We ran MACE-MPA-0 (machine-learned potential) on Ti5CrMn6 in Immm (uniaxial [010] strain of +3%, laterally clamped) and found that its energy relative to the unstrained structure is 10.59 meV/atom and its stress along the uniaxial loading direction (positive for tension) is 8.298 GPa.